DFT results

tetragonal Ca₂La₄Pd₃Pt₃ (I4/mmm); HSE06 (remark: doubtful: it includes the strain energy of another functional's geometry); energy of formation: -0.99 eV per atom
trigonal Al₃NPAs (P3m1); TPSS; energy of formation: -0.52 eV per atom
orthorhombic RuIn₂ (Fddd); HSE06 (remark: doubtful: it includes the strain energy of another functional's geometry); energy of formation: -0.08 eV per atom
cubic ordered Mg₀.₂₅Cd₀.₇₅O (P4̄3m); PBEsol+D3(BJ) (remark: doubtful: it includes the strain energy of another functional's geometry); energy of formation: -1.47 eV per atom